First-principles data

Formula & Symmetry & Functional & Computed E$_{g}$ [eV] \\
\hline
RbPbNpCl$_{6}$ & P-31c & HSE06 & 3.79 \\